DFT results

crystal, space group, case, functional, remark, d_min(H–O) at the defect [Å], 2nd shortest H–O bond length at the defect [Å]
α-SnO, P4/nmm, "interstitial H next to interstitial H, charge +2, C1 symmetry", RPBE at r²SCAN's lattice, the structure may be metastable in r2SCAN, 0.987, 0.992